First-principles data

monoclinic Pd8AuZn2 in No. 12, (001) face, 5.9 Å slab by HSE06 (remark: doubtful: it includes the strain energy of another functional's geometry) → surface energy per unit area 1.5 J/m^2
MgTl2SiTe4 in I-42m, (100) surface, 12.5 Å film by PET-OMAD-S (machine-learned potential) → surface energy per unit area 0.2 J/m^2
trigonal ordered Rb0.5K0.5CdAs in No. 164, (11-20) face, 4.5 Å slab by PBEsol → surface energy per unit area 0.4 J/m^2
tetragonal Cs2NbCl4I2 in No. 139, (100) face, 15.4 Å slab by optB88-vdW (remark: doubtful: it includes the strain energy of another functional's geometry) → surface energy per unit area 0.2 J/m^2